When a neutral S vacancy defect (next to 5 Cd and 1 Zn) in ordered Cd0.875Zn0.125S [Imm2] (32-atom host supercell, chemical potentials taken from the elemental phases) is calculated with PBEsol, the formation energy is 1.86 eV.